Simulation summary

According to harmonic transition-state theory on optB88-vdW//rev-vdW-DF2, the reaction SiF2I* → SiF2* + I* on Si/Ti-terminated Ti5Si3(0001) (remark: the same calculation in rev-vdW-DF2 missed its lab check on barriers; the program warned about an electronic state; the barrier may be far too high, as the top wasn't joined to the reactant; no saddle, as the path falls straight to the products) has a log10 of the forward rate constant in s⁻¹ (200 °C) of 4.5, a log10 of the forward rate constant in s⁻¹ (300 °C) of 5.8, a log10 of the forward rate constant in s⁻¹ (400 °C) of 6.8 and a log10 of the backward rate constant in s⁻¹ (300 °C, per site at unit coverages) of -5.4.
At the harmonic transition-state theory on optB88-vdW//rev-vdW-DF2 level, the reaction Al(CH3)2Cl* → Al(CH3)2* + Cl* on Al/Co-terminated CoAl(110) precovered with 6.6 Cl per nm² (0.91 nm² cell) (remark: the same calculation in rev-vdW-DF2 missed its lab check on clean surfaces' barriers; an adsorbed state may be short-lived; the program warned about an electronic state; the layer rearranges into a higher form than its reference, and a lower one may exist; no saddle, and the path may rise further; may be too fast, as any rise to the separated fragments isn't counted) shows a log10 of the forward rate constant in s⁻¹ (200 °C) of 8.1, a log10 of the forward rate constant in s⁻¹ (300 °C) of 8.9 and a log10 of the forward rate constant in s⁻¹ (400 °C) of 9.4.
At the harmonic transition-state theory on optB88-vdW//rev-vdW-DF2 level, CoH(PF3)4* → CoH(PF3)3* + PF3* on the (100) face of CoSi, Co/Si-terminated, with 2.6 PF3 nm⁻² preadsorbed (A = 1.56 nm²) (remark: the same calculation in rev-vdW-DF2 missed its lab check on clean surfaces' barriers; an earlier saddle may be higher; may be too fast, as any rise to the separated fragments isn't counted) shows a log10 of the forward rate constant in s⁻¹ (200 °C) of 12.8, a log10 of the forward rate constant in s⁻¹ (300 °C) of 12.8 and a log10 of the forward rate constant in s⁻¹ (400 °C) of 12.8.
According to harmonic transition-state theory on optB88-vdW//rev-vdW-DF2, the step in which adsorbed CHC(CF3)O and adsorbed O react to give adsorbed CC(CF3)O and adsorbed OH on Rh(100) (remark: the same calculation in rev-vdW-DF2 missed its lab check on barriers) has a log10 of the forward rate constant in s⁻¹ (200 °C, per site at unit coverages) of 4.1, a log10 of the forward rate constant in s⁻¹ (300 °C, per site at unit coverages) of 5.6, a log10 of the forward rate constant in s⁻¹ (400 °C, per site at unit coverages) of 6.6 and a log10 of the backward rate constant in s⁻¹ (300 °C, per site at unit coverages) of 7.4.
At the harmonic transition-state theory on r²SCAN+rVV10//rev-vdW-DF2 level, SiCH3* → CH3* + Si* on Al/Cu-terminated η2-CuAl(001) (axes b < c < a) (remark: the same calculation in rev-vdW-DF2 missed its lab check on barriers) shows a log10 of the forward rate constant in s⁻¹ (200 °C) of 3.9, a log10 of the forward rate constant in s⁻¹ (300 °C) of 5.4, a log10 of the forward rate constant in s⁻¹ (400 °C) of 6.4 and a log10 of the backward rate constant in s⁻¹ (300 °C, per site at unit coverages) of 4.1.
According to harmonic transition-state theory on optB88-vdW//rev-vdW-DF2, the reaction AlH(CH3)2* → AlH(CH3)* + CH3* on Al/Ir-terminated IrAl(110) precovered with 3.9 Al per nm² (1.02 nm² cell) (remark: the same calculation in rev-vdW-DF2 missed its lab check on clean surfaces' barriers; it may split as it lands; the saddle is mainly another motion than the bond's breaking) has a log10 of the forward rate constant in s⁻¹ (200 °C) of 4.7, a log10 of the forward rate constant in s⁻¹ (300 °C) of 6.0 and a log10 of the forward rate constant in s⁻¹ (400 °C) of 7.0.
According to harmonic transition-state theory on optB88-vdW//rev-vdW-DF2, the H-elimination step cyclo[C(CH2CH3)(SiH)CHCHCHCH]* → cyclo[C(CH2CH3)(Si)CHCHCHCH]* + H* on a CoSi2(110) slab with Co/Si termination (remark: the same calculation in rev-vdW-DF2 missed its lab check on barriers) has a log10 of the forward rate constant in s⁻¹ (200 °C) of 8.2, a log10 of the forward rate constant in s⁻¹ (300 °C) of 9.4, a log10 of the forward rate constant in s⁻¹ (400 °C) of 10.3 and a log10 of the backward rate constant in s⁻¹ (300 °C, per site at unit coverages) of 9.1.
According to harmonic transition-state theory on r²SCAN+rVV10//rev-vdW-DF2, MoN(CO)2* dissociation to Mo(CO)2* and N* on β-Mo2N(001) (Mo/N termination) (remark: the same calculation in rev-vdW-DF2 missed its lab check on barriers) has a log10 of the forward rate constant in s⁻¹ (200 °C) of 4.8, a log10 of the forward rate constant in s⁻¹ (300 °C) of 6.3 and a log10 of the forward rate constant in s⁻¹ (400 °C) of 7.4.